Simulation summary

According to DD-PBE0 on HSE06 geometries, a strontium substitutional on hafnium paired with a fluorine substitutional on oxygen in ferroelectric orthorhombic hafnium dioxide (charge 0, spin 1/2, on the O site with 3 Hf at a mean 2.10 Å, about C1 symmetry, nucleus: O with 1 O at 2.07 Å, 2 Hf at 2.08 Å and 1 Sr at 2.33 Å, with the most spin) (remark: this charge is never the stable one; the electron may be partly the host's own) has an isotropic hyperfine parameter a for ¹⁷O of -52.4 MHz, an axial component of the ¹⁷O hyperfine tensor, (A∥ − A_iso)/2 of -95.0 MHz, a nuclear quadrupole coupling constant of ¹⁷O of -9.72 MHz and a Voronoi spin population of the atom of 0.584 electrons.